the gas-phase oxidative addition Rh(EtCp) + Cl2 → Rh(EtCp)Cl2 was studied in ωB97X-D3(BJ), where its net atomic charge of Rh in the product from Hirshfeld population analysis equals 0.39 e.